Calculated properties

DFT-PBEsol run on CuNi₂O₄ (Fd3̄m, no. 227), +0.8% biaxial strain in the (001) plane (remark: doubtful) finished: average DOS within approximately ±0.4 eV of the Fermi level = 0.562 states/eV per atom, spin polarization near the Fermi level = 33.80 %, average in-plane normal stress (+ tensile, − compressive) = 1.105 GPa
GFN1-xTB (tight binding) run on CGe₇ (C2/m, no. 12), +1.5% biaxial strain in the (001) plane finished: average DOS within approximately ±0.4 eV of the Fermi level = 0.110 states/eV per atom, E_strained − E_unstrained = 4.287 meV/atom, average in-plane normal stress (+ tensile, − compressive) = 2.086 GPa
DFT-r2SCAN run on Se₈TiVW₂ (Cmm2, no. 35) finished: average DOS within approximately ±0.4 eV of the Fermi level = 0.585 states/eV per atom
DFT-PBE run on Mo₃Se₈Ta (Imm2, no. 44) (remark: doubtful) finished: average DOS within approximately ±0.4 eV of the Fermi level = 0.268 states/eV per atom
rev-vdW-DF2 run on TiSSe (P63mc) (remark: doubtful) finished: average DOS within approximately ±0.4 eV of the Fermi level = 0.355 states/eV per atom
DFT (LDA) run on Zr6CN5 (C2/m), +1.5% biaxial strain in the (010) plane finished: average DOS within approximately ±0.4 eV of the Fermi level = 0.304 states/eV per atom
AM05 run on ordered W₀.₅Mo₀.₅N (P3̄m1, no. 164) (remark: doubtful: the cells may differ in a second way, such as a distortion that only some of them made, so their differences needn't come from the stated change) finished: average DOS within approximately ±0.4 eV of the Fermi level = 0.463 states/eV per atom
r²SCAN+rVV10 run on AgAu₇Ni₅Sn₃ (Amm2, no. 38) finished: average DOS within approximately ±0.4 eV of the Fermi level = 0.593 states/eV per atom
DFT-r2SCAN run on W3MoGe2Si6 (C2/m) finished: average DOS within approximately ±0.4 eV of the Fermi level = 0.130 states/eV per atom
DFT-PBE run on TaNb3Co12 (Pmm2), -1.2% uniaxial strain along [010] finished: average DOS within approximately ±0.4 eV of the Fermi level = 1.045 states/eV per atom
revTPSS run on W6Ir5Pt (Pmm2), at 10 GPa finished: average DOS within approximately ±0.4 eV of the Fermi level = 0.548 states/eV per atom
DFT (LDA) run on AlAs₃B₂ (P6̄m2, no. 187), at 4 GPa finished: average DOS within approximately ±0.4 eV of the Fermi level = 0.255 states/eV per atom
DFT-PBEsol run on Pd₃Pt₅Si₈ (Pm, no. 6), at 1.5 GPa finished: average DOS within approximately ±0.4 eV of the Fermi level = 0.252 states/eV per atom
DFT-PBEsol run on Al₂C₄Ta₃Ti₃ (P3m1, no. 156), +1% biaxial strain in the (10-10) plane finished: average DOS within approximately ±0.4 eV of the Fermi level = 0.323 states/eV per atom, E_strained − E_unstrained = 3.494 meV/atom, average in-plane normal stress (+ tensile, − compressive) = 4.181 GPa
DFT-PBE run on Ba₃O₉TaTi₂ (P4/mmm, no. 123), +2% uniaxial strain along [110] finished: average DOS within approximately ±0.4 eV of the Fermi level = 0.191 states/eV per atom, spin polarization near the Fermi level = 18.63 %, E_strained − E_unstrained = 4.045 meV/atom, axial stress under uniaxial loading (tensile positive) = 4.920 GPa
DFT-PBE run on CuZn2O3 (P3m1), P3m1 order with 33% unlike pairs (remark: doubtful) finished: average DOS within approximately ±0.4 eV of the Fermi level = 0.493 states/eV per atom, spin polarization near the Fermi level = -7.25 %
vdW-DF run on RhIr3O8 (Cmmm), +2% biaxial strain in the (001) plane, other dimensions held finished: average DOS within approximately ±0.4 eV of the Fermi level = 0.558 states/eV per atom, E_strained − E_unstrained = 13.20 meV/atom, average in-plane normal stress (+ tensile, − compressive) = 8.976 GPa
DFT-PBE run on Hf5NbC6 (C2/m), +1% biaxial strain in the (001) plane finished: average DOS within approximately ±0.4 eV of the Fermi level = 0.187 states/eV per atom, E_strained − E_unstrained = 4.125 meV/atom, average in-plane normal stress (+ tensile, − compressive) = 5.369 GPa
DFT-PBEsol run on HfNbO₈Ti₂ (Cm, no. 8), +0.75% biaxial strain in the (001) plane (remark: doubtful) finished: average DOS within approximately ±0.4 eV of the Fermi level = 0.351 states/eV per atom
PBE+D3(BJ) run on AuGaTe2 (P-6m2) finished: average DOS within approximately ±0.4 eV of the Fermi level = 0.480 states/eV per atom
PBE+D3(BJ) run on Mo2V2S7Te (P3m1), -1% biaxial strain in the (0001) plane finished: average DOS within approximately ±0.4 eV of the Fermi level = 0.367 states/eV per atom, spin polarization near the Fermi level = -20.44 %, maximum atom-resolved spin moment = 0.745 μB, E_strained − E_unstrained = 2.794 meV/atom, average in-plane normal stress (+ tensile, − compressive) = -2.354 GPa
DFT-PBEsol run on In₉La₁₁Ni₄ (Cmmm, no. 65) finished: average DOS within approximately ±0.4 eV of the Fermi level = 0.737 states/eV per atom
DFT-PBEsol run on Ta6C5 (C2/m), on the lattice of Mo6C5 finished: average DOS within approximately ±0.4 eV of the Fermi level = 0.290 states/eV per atom
optB88-vdW run on Nb₅Si₃ (P6₃/mcm, no. 193), at 6 GPa finished: average DOS within approximately ±0.4 eV of the Fermi level = 0.690 states/eV per atom
TPSS run on AsNb₃P₂ (Cm, no. 8), Cm order with 25% unlike pairs finished: average DOS within approximately ±0.4 eV of the Fermi level = 0.270 states/eV per atom
DFT-PBEsol run on Al2Au (I4/mcm) finished: average DOS within approximately ±0.4 eV of the Fermi level = 0.341 states/eV per atom
r²SCAN+rVV10 run on Fe6Al2SnSi3 (P3m1) finished: average DOS within approximately ±0.4 eV of the Fermi level = 0.480 states/eV per atom, spin polarization near the Fermi level = -20.94 %, maximum atom-resolved spin moment = 1.861 μB
DFT-PBEsol run on Ti7CN6 (R-3m), -1.2% uniaxial strain along [1-100] finished: average DOS within approximately ±0.4 eV of the Fermi level = 0.374 states/eV per atom, E_strained − E_unstrained = 2.076 meV/atom, axial stress under uniaxial loading (tensile positive) = -5.856 GPa
DFT (LDA) run on O₈TaTi₃ (P2/m, no. 10), on the lattice of Ti3VO8 (remark: doubtful) finished: average DOS within approximately ±0.4 eV of the Fermi level = 0.346 states/eV per atom
LAK run on Co3Ni2Si10 (I4/mmm) finished: average DOS within approximately ±0.4 eV of the Fermi level = 0.195 states/eV per atom
DFT-PBE run on AgCuO₈Sr₄ (C2/m, no. 12), -4.5% biaxial strain in the (001) plane, other dimensions held (remark: doubtful) finished: average DOS within approximately ±0.4 eV of the Fermi level = 0.272 states/eV per atom
DFT-r2SCAN run on MoNb₃O₈ (Cmmm, no. 65) (remark: doubtful: the cells may be in different spin or electronic states, so their differences needn't come from the stated change) finished: average DOS within approximately ±0.4 eV of the Fermi level = 0.263 states/eV per atom, spin polarization near the Fermi level = -42.11 %, maximum atom-resolved spin moment = 1.993 μB